InCuLu [P-62m], (10-10) surface, 6.3 Å film by PBEsol => surface energy 1.58 J/m²
ordered In₀.₂₅Ga₀.₇₅P₀.₂₅Sb₀.₇₅ [P1], (010) surface, 10.7 Å film by r2SCAN => surface energy 0.47 J/m²
BiSnAg [R-3m], (10-11) surface, 11.5 Å film by HSE06 (remark: doubtful: it includes the strain energy of another functional's geometry) => surface energy 0.49 J/m²
VTi₂O₆ [Pnnm], (100) surface, 7.0 Å film by CHGNet 0.3.0 (machine-learned potential) => surface energy 0.54 J/m²
HgZnSe2 [I-42d], (110) surface, 10.4 Å film by r2SCAN => surface energy 0.30 J/m²
WTi₃ [Cmcm], (001) surface, 8.8 Å film by vdW-DF-cx (remark: doubtful: it includes the strain energy of another functional's geometry) => surface energy 2.29 J/m²
Bi₂AuSr [P4/nmm], (100) surface, 7.1 Å film by MACE-MPA-0 (machine-learned potential) => surface energy 0.38 J/m²
Zn₃YCa₂ [P4/mmm], (110) surface, 7.6 Å film by PBEsol => surface energy 0.92 J/m²
Zr2NbIn [P4/mmm], (110) surface, 5.0 Å film by r2SCAN+D3(BJ) => surface energy 1.92 J/m²
ZrTiAs2 [P63mc], (11-20) surface, 5.5 Å film by PET-MAD-S 1.6 (machine-learned potential) => surface energy 1.61 J/m²
ordered Ba₀.₂₅Sr₀.₇₅S [P4/mmm], (110) surface, 12.2 Å film by PBEsol+D3(BJ) (remark: doubtful: it includes the strain energy of another functional's geometry) => surface energy 0.67 J/m²
Ga₄Co₃Mn [P4/mmm], (110) surface, 3.9 Å film by PBEsol => surface energy 1.84 J/m²
RhFeBaAs₂ [I-4m2], (100) surface, 7.9 Å film by SevenNet-0 (machine-learned potential) => surface energy 0.78 J/m²
Pt₅Co₃Fe₂ [P4/mmm], (110) surface, 5.7 Å film by HSE06 (remark: doubtful: it includes the strain energy of another functional's geometry) => surface energy 1.92 J/m²
body-centered cubic V, (111) surface, 3.4 Å film by HSE12 (remark: doubtful: it includes the strain energy of another functional's geometry) => surface energy 2.51 J/m²; vs experimental value: V (bcc, Im-3m): mean surface energy = 2.5 J/m²
Sn₂CaTe₃ [P-3m1], (10-10) surface, 3.9 Å film by MACE-MPA-0 (machine-learned potential) => surface energy 0.31 J/m²
SrLa2SnO6 [P21/c], (001) surface, 12.0 Å film by PBEsol => surface energy 0.83 J/m²
ZrMgSb [P4/nmm], (001) surface, 14.7 Å film by PBEsol => surface energy 0.66 J/m²
Hf2ZrNi [Pnma], (100) surface, 8.8 Å film by PBEsol => surface energy 1.98 J/m²
IrGeSe [P2₁], (100) surface, 11.2 Å film by PET-OMAD-S (machine-learned potential) => surface energy 0.89 J/m²
Y3ScC2Se2 [P3m1], (11-20) surface, 5.5 Å film by LDA (remark: doubtful: it includes the strain energy of another functional's geometry) => surface energy 1.74 J/m²
MoZrSi [Pnma], (100) surface, 10.4 Å film by HISS (remark: doubtful: it includes the strain energy of another functional's geometry) => surface energy 3.33 J/m²
CuCs₂BrCl₆ [I4/mmm], (100) surface, 3.7 Å film by LDA (remark: doubtful: it includes the strain energy of another functional's geometry) => surface energy 0.23 J/m²
ZrSc₅P₆ [C2/m], (010) surface, 16.7 Å film by r2SCAN => surface energy 1.61 J/m²